Within HSE06, KMnVBr6 [C2/c] is found to have a maximum absolute site-projected moment within Mn spheres of 4.55 Bohr magnetons and a maximum absolute site-projected moment within V spheres of 1.85 Bohr magnetons.
Within HSE06, Ca5Mn4O9 [Cm] is found to have a maximum absolute site-projected moment within Mn spheres of 4.32 Bohr magnetons.
Within HSE06, Ag2Cu2O3 [I41/amd] is found to have a maximum absolute site-projected moment within Cu spheres of 0.70 Bohr magnetons and a maximum absolute site-projected moment within O spheres of 0.12 Bohr magnetons.
La2I5 [P21/m] was studied in HSE06, where its maximum absolute site-projected moment within La spheres equals 0.18 Bohr magnetons.